Simulation summary

## Fe on B's site in free-standing monolayer h-BN
HSE results
remark: such sites, shapes and spins missed their lab check
minimum Fe–N distance for defect charge -1: 1.88 Å
Bader charge on Fe (q = -1): 1.18 e